At the r2SCAN level, TaZrSi4 [Cm] shows an average of the 11 shortest interatomic distances from the Zr site of 2.877 Å.